* glassy Te-As-Ge (27 at.% As and 25 at.% Ge, balance Te): r2SCAN with HSE06's shift (remark: a learned potential made the glass; this method failed a lab check: Tauc gap, between like materials) computed Tauc gap 0.629 eV